Calculated properties

DFT (r2SCAN) run on Ga-on-Ge substitution with 8 Ti and 1 Ge neighbours in the film of the a-Ti0.50Ge0.50-on-Ge contact (site 11, sample 1) finished: volume change on adding the dopant = 0.300 Å3, energy remaining after the dopant is removed = 0.00066 eV, unrecovered volume change after removing the dopant (magnitude) = 0.27 Å3
DFT (r2SCAN) run on Ga-on-Si substitution with 5 Ti and 3 Si neighbours in the film of the a-Ti0.50Si0.50-on-Si contact (site 5, sample 1) finished: volume change on adding the dopant = 1.35 Å3, energy remaining after the dopant is removed = 0.00034 eV, unrecovered volume change after removing the dopant (magnitude) = 0.075 Å3
DFT (r2SCAN) run on substitutional P on Si site 1 (2 Ge and 2 Si neighbors) in layer 3 of the a-Ti0.50(Si,Ge)0.50/Si0.5Ge0.5 interface (sample 1) finished: volume change on adding the dopant = -0.224 Å3, energy remaining after the dopant is removed = 0.0011 eV, unrecovered volume change after removing the dopant (magnitude) = 0.47 Å3
DFT (r2SCAN) run on Sb for Si in plane 1 (site 1, with 4 Si as neighbours) at a contact of amorphous Pt0.50Si0.50 on Si, sample 1 finished: volume change on adding the dopant = 7.87 Å3, energy remaining after the dopant is removed = 0.00060 eV, unrecovered volume change after removing the dopant (magnitude) = 0.23 Å3
DFT (r2SCAN) run on In-for-Si substitution at plane 4, site 2 (4-fold coordinated by Si) in a-Ti0.50Si0.50-on-Si contact sample 3 finished: volume change on adding the dopant = 5.43 Å3, energy remaining after the dopant is removed = 0.00044 eV, unrecovered volume change after removing the dopant (magnitude) = 0.14 Å3
DFT (r2SCAN) run on As substituting for Ge in an amorphous Ti0.50(Si,Ge)0.50 contact film on Si0.5Ge0.5 (sample 7, site 3, 1 Ti and 3 Si neighbors) finished: volume change on adding the dopant = -0.667 Å3, energy remaining after the dopant is removed = 0.00010 eV, unrecovered volume change after removing the dopant (magnitude) = 0.083 Å3
DFT (r2SCAN) run on substitutional Sb on Si site 3 (1 Mo and 4 Si neighbors) in layer 2 of the a-Mo0.33Si0.67/Si interface (sample 1) finished: volume change on adding the dopant = 6.09 Å3, energy remaining after the dopant is removed = 0.0024 eV, unrecovered volume change after removing the dopant (magnitude) = 0.15 Å3
DFT (r2SCAN) run on Al_Ge at film site 17 of the a-Ti0.50(Si,Ge)0.50/Si0.5Ge0.5 contact (wide sample 3, neighbors: 5 Ti, 1 Ge, 3 Si) finished: volume change on adding the dopant = 0.862 Å3, energy remaining after the dopant is removed = 0.00091 eV, unrecovered volume change after removing the dopant (magnitude) = 0.11 Å3
DFT (r2SCAN) run on C-on-Si substitution with 7 Ti and 2 Si neighbours in the film of the a-Ti0.50Si0.50-on-Si contact (site 11, sample 7) finished: volume change on adding the dopant = -1.07 Å3, energy remaining after the dopant is removed = 0.0073 eV, unrecovered volume change after removing the dopant (magnitude) = 2.7 Å3
DFT (r2SCAN) run on wide sample 3 of the contact of amorphous Ti0.50(Si,Ge)0.50 on Si0.5Ge0.5 with Ge replaced by Ga at plane 5, site 5 (3 Ge and 1 Si neighbours) finished: volume change on adding the dopant = -0.792 Å3, energy remaining after the dopant is removed = 0.00020 eV, unrecovered volume change after removing the dopant (magnitude) = 0.28 Å3
DFT (r2SCAN) run on B for Ge in plane 3 (site 3, with 2 Ge and 2 Si as neighbours) at a contact of amorphous Ti0.50(Si,Ge)0.50 on Si0.5Ge0.5, sample 3 finished: volume change on adding the dopant = -16.3 Å3, energy remaining after the dopant is removed = 0.0026 eV, unrecovered volume change after removing the dopant (magnitude) = 1.1 Å3
DFT (r2SCAN) run on Se for Si in the film (site 4, with 6 Ti and 1 Si as neighbours) at a contact of amorphous Ti0.50Si0.50 on Si, sample 6 finished: volume change on adding the dopant = 4.76 Å3, energy remaining after the dopant is removed = 0.00079 eV, unrecovered volume change after removing the dopant (magnitude) = 0.19 Å3
DFT (r2SCAN) run on Sn for Si in the film (site 10, with 4 Ti and 3 Si as neighbours) at a contact of amorphous Ti0.50Si0.50 on Si, wide sample 10 finished: volume change on adding the dopant = 8.45 Å3, energy remaining after the dopant is removed = 0.00048 eV, unrecovered volume change after removing the dopant (magnitude) = 0.40 Å3
DFT (r2SCAN) run on S for Ge in plane 5 (site 8, with 1 Ge and 3 Si as neighbours) at a contact of amorphous Ti0.50(Si,Ge)0.50 on Si0.5Ge0.5, wide sample 3 finished: volume change on adding the dopant = 2.62 Å3, energy remaining after the dopant is removed = 0.00054 eV, unrecovered volume change after removing the dopant (magnitude) = 0.17 Å3
DFT (r2SCAN) run on Se for Si in the film (site 5, with 7 Ti and 1 Ge as neighbours) at a contact of amorphous Ti0.50(Si,Ge)0.50 on Si0.5Ge0.5, sample 21 finished: volume change on adding the dopant = 8.21 Å3, energy remaining after the dopant is removed = 0.00054 eV, unrecovered volume change after removing the dopant (magnitude) = 0.053 Å3
DFT (r2SCAN) run on substitutional In on Si site 1 (1 Hf and 4 Si neighbors) in layer 2 of the a-Hf0.50Si0.50/Si interface (sample 3) finished: volume change on adding the dopant = 5.91 Å3, energy remaining after the dopant is removed = 0.0013 eV, unrecovered volume change after removing the dopant (magnitude) = 0.26 Å3
DFT (r2SCAN) run on Sb-for-Si substitution at plane 4, site 1 (4-fold coordinated by Si) in a-Ni0.50Si0.50-on-Si contact sample 1 finished: volume change on adding the dopant = 7.24 Å3, energy remaining after the dopant is removed = 0.0014 eV, unrecovered volume change after removing the dopant (magnitude) = 0.067 Å3
DFT (r2SCAN) run on P-on-Si substitution with 6 Ti and 1 Si neighbours in the film of the a-Ti0.50Si0.50-on-Si contact (site 13, sample 8) finished: volume change on adding the dopant = -0.567 Å3, energy remaining after the dopant is removed = 0.00025 eV, unrecovered volume change after removing the dopant (magnitude) = 0.034 Å3
DFT (r2SCAN) run on B for Si in plane 3 (site 1, with 4 Si as neighbours) at a contact of amorphous Ni0.50Si0.50 on Si, sample 1 finished: volume change on adding the dopant = -9.17 Å3, energy remaining after the dopant is removed = -0.00019 eV, unrecovered volume change after removing the dopant (magnitude) = 0.19 Å3
DFT (r2SCAN) run on As-for-Si substitution at plane 4, site 1 (4-fold coordinated by Si) in a-Ti0.50Si0.50-on-Si contact sample 3 finished: volume change on adding the dopant = 5.42 Å3, energy remaining after the dopant is removed = 0.0018 eV, unrecovered volume change after removing the dopant (magnitude) = 0.081 Å3
DFT (r2SCAN) run on amorphous Ti0.50(Si,Ge)0.50 contact to Si0.5Ge0.5 (sample 2) with one Ge atom in the film (site 1, coordinated to 3 Ti and 3 Ge) replaced by C finished: volume change on adding the dopant = -11.2 Å3, energy remaining after the dopant is removed = 0.0066 eV, unrecovered volume change after removing the dopant (magnitude) = 1.3 Å3
DFT (r2SCAN) run on Al-for-Si substitution at plane 3, site 4 (4-fold coordinated by Si) in a-Ti0.33Si0.67-on-Si contact sample 2 finished: volume change on adding the dopant = -1.05 Å3, energy remaining after the dopant is removed = 0.00014 eV, unrecovered volume change after removing the dopant (magnitude) = 0.43 Å3
DFT (r2SCAN) run on Sb-for-Si substitution in layer 1 of wide a-Ti0.50Si0.50/Si interface sample 6 (site 5, NN: 1 Ti + 4 Si) finished: volume change on adding the dopant = 7.89 Å3, energy remaining after the dopant is removed = 0.0019 eV, unrecovered volume change after removing the dopant (magnitude) = 0.15 Å3
DFT (r2SCAN) run on As-for-Si substitution at plane 4, site 1 (4-fold coordinated by Si) in a-Pt0.50Si0.50-on-Si contact sample 3 finished: volume change on adding the dopant = 2.75 Å3, energy remaining after the dopant is removed = 0.00091 eV, unrecovered volume change after removing the dopant (magnitude) = 0.075 Å3
DFT (r2SCAN) run on wide sample 9 of the Si0.5Ge0.5/amorphous Ti0.50(Si,Ge)0.50 junction with Ge replaced by Sb at site 7 of atomic plane 2 (neighbour shell of 1 Ti, 2 Ge and 1 Si) finished: volume change on adding the dopant = 8.18 Å3, energy remaining after the dopant is removed = 0.00076 eV, unrecovered volume change after removing the dopant (magnitude) = 0.23 Å3
DFT (r2SCAN) run on As-for-Ge substitution at plane 3, site 1 (4-fold coordinated by Ge) in a-Ti0.50Ge0.50-on-Ge contact sample 2 finished: volume change on adding the dopant = 5.12 Å3, energy remaining after the dopant is removed = 0.00074 eV, unrecovered volume change after removing the dopant (magnitude) = 0.13 Å3
DFT (r2SCAN) run on Se-for-Si substitution at plane 2, site 2 (4-fold coordinated by Si) in a-Ni0.50Si0.50-on-Si contact sample 4 finished: volume change on adding the dopant = 6.43 Å3, energy remaining after the dopant is removed = -0.00015 eV, unrecovered volume change after removing the dopant (magnitude) = 0.15 Å3
DFT (r2SCAN) run on substitutional Sn on Ge site 4 in atomic layer 3, with 4 Si as nearest neighbours, at an amorphous Ni0.50(Si,Ge)0.50 contact to Si0.5Ge0.5 (sample 2) finished: volume change on adding the dopant = 6.22 Å3, energy remaining after the dopant is removed = -0.0031 eV, unrecovered volume change after removing the dopant (magnitude) = 0.30 Å3
DFT (r2SCAN) run on substitutional B on Si site 2 (1 Ti and 3 Si neighbors) in layer 2 of the a-Ti0.50Si0.50/Si interface (sample 16) finished: volume change on adding the dopant = -12.9 Å3, energy remaining after the dopant is removed = 0.00025 eV, unrecovered volume change after removing the dopant (magnitude) = 0.32 Å3
DFT (r2SCAN) run on a-Ti0.33(Si,Ge)0.67/Si0.5Ge0.5 contact sample 3 with In incorporated on Ge site 3 (layer 1, neighbouring atoms: 2 Ti, 1 Ge, 2 Si) finished: volume change on adding the dopant = 4.98 Å3, energy remaining after the dopant is removed = 0.00076 eV, unrecovered volume change after removing the dopant (magnitude) = 0.41 Å3
DFT (r2SCAN) run on As-for-Si substitution at plane 2, site 1 (4-fold coordinated by Si) in a-Ni0.50Si0.50-on-Si contact sample 3 finished: volume change on adding the dopant = 2.15 Å3, energy remaining after the dopant is removed = 0.00084 eV, unrecovered volume change after removing the dopant (magnitude) = 0.14 Å3
DFT (r2SCAN) run on a-Ti0.33(Si,Ge)0.67/Si0.5Ge0.5 contact sample 4 with Sn incorporated on Ge site 4 (layer 2, neighbouring atoms: 1 Ti, 3 Ge, 1 Si) finished: volume change on adding the dopant = 6.19 Å3, energy remaining after the dopant is removed = 0.00044 eV, unrecovered volume change after removing the dopant (magnitude) = 0.24 Å3